Computed values

r2SCAN + T-matrix and Boltzmann transport gives Na_Zn in IGZO (R3m, No. 160) (ordered host, 1×10²⁰ defects per cm³ in charge state -1, excluding free-carrier scattering) (remark: this method missed its lab check on dopants that give free carriers; the defect's scattering is probably a little low; the change in the bonds probably reaches beyond the atoms calculated; the real, disordered material conducts heat much less well) an average inverse relaxation time for phonon-defect scattering at 0.5 THz (force-constant change ΔK only) of 0.011 ns⁻¹, an average inverse relaxation time for phonon-defect scattering at 1 THz (force-constant change ΔK only) of 0.17 ns⁻¹, an average inverse relaxation time for phonon-defect scattering at 1.5 THz (force-constant change ΔK only) of 1.2 ns⁻¹, an average inverse relaxation time for phonon-defect scattering at 2 THz (force-constant change ΔK only) of 3.8 ns⁻¹, an average inverse relaxation time for phonon-defect scattering at 3 THz (force-constant change ΔK only) of 41 ns⁻¹ and an average inverse relaxation time for phonon-defect scattering at 4 THz (force-constant change ΔK only) of 27 ns⁻¹. harmonic transition-state theory on RPBE//rev-vdW-DF2 predicts that the reaction SiCl* → Cl* + Si* on Mo/Si-terminated tetragonal MoSi2(110) (remark: an earlier saddle may be higher) has a log10 of the forward rate coefficient in s⁻¹ at 200 °C of 9.3, a log10 of the forward rate coefficient in s⁻¹ at 300 °C of 9.8, a log10 of the forward rate coefficient in s⁻¹ at 400 °C of 10.2 and a common logarithm of the rate constant of the back reaction in s⁻¹ per site, at 300 °C and unit coverages of 8.4. HSE06 gives Ta_i in 4H-carborundum (most stable geometry for each charge state) (remark: not checked against measurements) an algebraically smallest eigenvalue of P_ij, the elastic dipole tensor, in the +1 charge state with E_F at the valence-band edge (positive if the crystal expands) of 23.4 eV, a middle eigenvalue of the elastic dipole tensor, charge state +1, E_F at the valence band maximum (positive for lattice expansion) of 26.0 eV and a largest elastic dipole eigenvalue at charge +1, Fermi energy at the valence-band maximum (positive if the lattice expands) of 29.4 eV. ωB97M-V//ωB97X-D3(BJ) predicts that dissociative electron attachment to gas-phase RhFCl yielding RhCl⁻ + F (remark: not checked against measurements; spin-contaminated) has a minimum energy thermochemically required for the reaction at 0 K of 2.41 eV. rev-vdW-DF2 gives CH3* + SiH2* formation from SiH2CH3* on the (210) plane of TiSi with a terminating Si layer (unit cell edges b < c < a) a C–Si distance in the transition state, breaking bond of 2.84 Å, an imaginary frequency of the transition state (magnitude, rigid slab) of 118 1/cm, a Bader charge on the adsorbate in the transition state (net) of -0.74 e and a zero-point energy correction to the forward activation energy of -0.09 eV. harmonic transition-state theory on RPBE//rev-vdW-DF2 predicts that the reaction NH3* → NH2* + H* on Ru(0001) precovered with 1.3 dmbd per nm² (1.59 nm² cell, dmbd: 2,3-dimethylbutadiene) has a log10 of the forward rate coefficient in s⁻¹ at 200 °C of 1.1, a log10 of the forward rate coefficient in s⁻¹ at 300 °C of 3.1, a log10 of the forward rate coefficient in s⁻¹ at 400 °C of 4.6 and a common logarithm of the rate constant of the back reaction in s⁻¹ per site, at 300 °C and unit coverages of 2.4. a collision-limit estimate on PBE0-D3(BJ) with Lindemann falloff predicts that the gas-phase reaction CH3Cl → CH3 + Cl (remark: not checked against measurements) has an upper bound on the rate constant as log10(k/s⁻¹), 300 °C, 100 Pa N2 of -18.8. r2SCAN ΔSCF on r2SCAN+rVV10 geometries gives a C atom (in C2H6N; bonded to 3 H and N; one of 2 alike) of reacted SiMe2(NMe2)2 (split into C4H12NSi (on Ge and Si) and C2H6N (on Si)) on bare Si0.5Ge0.5(100) in the p(2×2) buckled-dimer reconstruction (θ = 0.82 nm⁻²) (remark: not checked against measurements; one random arrangement of the alloy; other products may be lower) a C 1s CLS (ref.: C bonded to 3 H and 1 N in BDMADMS gas) of -0.64 eV, an initial-state C 1s binding-energy shift vs. C bound to 3 H and N in gas-phase bis(dimethylamino)dimethylsilane of 1.12 eV and a final-state term of the C 1s CLS vs C bonded to 3 H and N in SiMe2(NMe2)2(g) of -1.76 eV. DD-PBE0 on HSE06 geometries gives the (V_P–V_In) defect complex in indium monophosphide (charge +1, spin 1/2, about Cs symmetry, nucleus: In with 4 P at 2.53 to 2.58 Å, 2.55 Å from the atom with the most spin, mean of 2 alike) a site spin magnetisation (Voronoi-cell integration) of 0.007 electrons. HSE06 predicts that As on Mg's site in MgO (Fm-3m) (charge +3) has a radial distance R of the 6 nearest O atoms from As of 1.86 Å and a radial force constant k_r between As and each of its 6 nearest O neighbours of 6.7 eV/Å². HSE06 on r2SCAN geometries predicts that a Zn atom (bonded to 4 O; 3.84 Å from the defect) at interstitial H (charge +1; as a hydroxyl; nearest metals Ga at 2.5 Å, Zn at 2.6 Å, Zn at 2.6 Å, Ga at 2.7 Å and In at 2.7 Å) in amorphous indium gallium zinc oxide with an atomic ratio of In:Ga:Zn = 1:1:2 (remark: such values missed their lab check; a learned potential made the glass) has a zinc-67 quadrupolar coupling C_Q of -17.0 MHz. PBEsol gives Au_Zn in zinc monoxide (q = -1, with off-site relaxation of the gold atom) a d(Au–O) for the 3rd–4th closest O atoms among the neighbours of Au and of its original site of 2.57 Å and an Au–O stretching force constant for the 3rd to 4th nearest O among the neighbors of Au and of its initial site of 1.0 eV/Å².